Computed values

We ran r²SCAN+rVV10 with HSE06 band edges on the tetragonal Ca2ZnN2(001)/orthorhombic bismuth vanadate (010) interface (remark: this method missed its lab check) and found that its conduction band lineup (Ca2ZnN2 measured from BiVO4) is 0.93 eV.

We ran r²SCAN+rVV10 with HSE06 band edges on the rhombohedral GST124(0001)/tetragonal rubidium tetrafluoroaluminate (001) interface (remark: this method missed its lab check) and found that its conduction band lineup (GeSb2Te4 measured from RbAlF4) is -6.47 eV.

We ran r²SCAN+rVV10 with HSE06 band edges on the cubic lead sulfide (100)/tetragonal BaHfN2(001) interface (remark: this method missed its lab check) and found that its conduction band lineup (PbS measured from BaHfN2) is -0.99 eV.

When the rhombohedral GST124(0001)/tetragonal mercuric iodide (001) interface is calculated with r²SCAN+rVV10 with HSE06 band edges (remark: this method missed its lab check), the conduction band lineup (GeSb2Te4 measured from HgI2) is -0.09 eV.